DFT results

Crystal  Space group  Case  observed  Method  Theoretical largest eigenvalue gap in the neighborhood of the Fermi level [eV]  Theoretical energy gap between occupied and unoccupied states [eV]
rhombohedral antimony triiodide  R$\bar{3}$  Ge atom occupying a Sb lattice site (Ge$_{\mathrm{Sb}}$), (0001)-oriented, in-plane biaxial strain of -0.5%, 1 of 8 sites doped  undoped SbI3 (R-3): band gap = 2.2 eV  LDA  1.872  0.000